formula	space group	theory	result
tetragonal Sr$_{2}$Cu$_{4}$Sn$_{3}$Ge	P$\bar{4}$m2, no. 115	r2SCAN meta-GGA	imaginary dielectric function ε$_{2}$ (interband only) at 0.5 eV 56; imaginary dielectric function ε$_{2}$ (interband only) at 0.75 eV 29; imaginary dielectric function ε$_{2}$ (interband only) at 1 eV 26; imaginary dielectric function ε$_{2}$ (interband only) at 1.25 eV 20; imaginary dielectric function ε$_{2}$ (interband only) at 1.5 eV 14; imaginary dielectric function ε$_{2}$ (interband only) at 2 eV 7.8
monoclinic CaRhIrP$_{2}$	C2/m, no. 12	r2SCAN meta-GGA	shortest Rh–P bond length 2.28 Å; shortest Ir–P bond length 2.30 Å; shortest Ca–P bond length 3.03 Å
hexagonal CaCo$_{2}$Ga$_{9}$	P6/mmm, no. 191	r2SCAN meta-GGA	magnitude of the Co quadrupole coupling constant 19.5 MHz; highest Co NQR frequency 4.17 MHz
orthorhombic LiCu$_{2}$F$_{5}$	Cmcm, no. 63	HSE06 hybrid DFT	computed lowest direct bandgap 4.73 eV
tetragonal SrLa$_{2}$SnO	P4/mmm, no. 123	r2SCAN+rVV10	plasma frequency 4.01 eV; √⟨v_F²⟩ 4.85 ×10⁵ m/s; ρ$_{0λ}$ product 15.3 ×10⁻¹⁶ Ω m²; minimum plasma frequency 3.94 eV; maximum plasma frequency 4.04 eV; product of bulk resistivity and mean free path (ρ$_{0λ}$) along the optimal axis 15.2 ×10⁻¹⁶ Ω m²
monoclinic Tl$_{3}$Bi$_{2}$NpS$_{6}$	C2/m, no. 12	r2SCAN+rVV10	computed lowest direct bandgap 0.47 eV; computed SOC-corrected band gap 0.18 eV
Ru2MnGe	Fm-3m	r2SCAN meta-GGA	cell volume per atom 13.3 Å3/atom
tetragonal BiAlSeCl$_{4}$	I$\bar{4}$, no. 82	r2SCAN+rVV10	band-gap shift per unit pressure 9.7 meV/GPa; computed derivative of the band gap with respect to ln V -0.17 eV; computed rate of change of the minimum vertical gap with the natural logarithm of volume 0.24 eV; hydrostatic bulk modulus 18.0 GPa
monoclinic K$_{2}$Ge$_{3}$Te$_{5}$	C2/m, no. 12	r2SCAN+rVV10	Bader volume averaged over K sites 22.7 Å³; Bader volume averaged over Ge sites 21.5 Å³; Bader volume averaged over Te sites 44.5 Å³
trigonal Ba$_{3}$Ta$_{2}$MoO$_{9}$	P$\bar{3}$m1, no. 164	r2SCAN+U	(ρλ)_max (worst transport axis) 44.1 ×10⁻¹⁶ Ω m²; spin polarization of the current -100 %
rhombohedral Mg$_{4}$IrAg$_{2}$	R$\bar{3}$m, no. 166	r2SCAN meta-GGA	shear modulus G 31.3 GPa; Young's modulus 82.0 GPa; transverse contraction ratio 0.31; density 6.41 g/cm3; hydrostatic bulk modulus 71.1 GPa; elastic anisotropy index Aᵁ 0.15
rhombohedral Na$_{3}$Ir$_{2}$O$_{6}$	R$\bar{3}$, no. 148	r2SCAN shifted to the HSE06 gap	direct absorption onset at α = 10 μm⁻¹ 1.08 eV; ideal PCE at 0.5 μm absorber thickness (direct transitions only) 26.2 %
La2Ge2Si	C2/m	r2SCAN meta-GGA	ε$_{1}$ at 633 nm 0.95; imaginary part of the relative permittivity at 633 nm 19
LaCoRuP2	I-4m2	r2SCAN meta-GGA	La-site V$_{zz}$ -3.96 ×10²¹ V/m²; EFG asymmetry parameter η at the La site 0.00; magnitude of the La quadrupole coupling constant 19.7 MHz; highest La NQR frequency 4.22 MHz; Co-site V$_{zz}$ -1.08 ×10²¹ V/m²; EFG asymmetry parameter η at the Co site 0.00
LaNpO2I2	P4mm	r2SCAN+rVV10	formation energy -2.88 eV/atom
orthorhombic Ca$_{5}$P$_{4}$	Cmce, no. 64	HSE06 hybrid DFT	computed lowest direct bandgap 1.74 eV; computed SOC-corrected band gap 1.29 eV